Simulation summary

Compound & System & Theory & Remark & XPS chemical shift ΔEb of the Ga 2p level relative to its mean in the defect-free film [eV] \\
\hline
amorphous InGaZnO4 (cooled at 270 K/ps) & Ga atom (with a share of the trapped electrons; neighbours O at 1.90, 1.95 and 1.95 Å; nearest metal In at 2.92 Å; 1.5 Å from the defect) at an O vacancy (charge 0; the missing O was bonded to 1 In, 1 Ga and 2 Zn; nearest metals Ga at 1.5 Å, In at 1.9 Å, Zn at 2.2 Å, Zn at 2.5 Å and In at 3.5 Å) & LAK ΔSCF on r2SCAN geometries & not checked against measurements; a learned potential made the glass & -0.27 \\